Ag1 O2 Y1 (P63/mmc) / DFT-PBEsol / total (electronic + ionic) dielectric constant: 11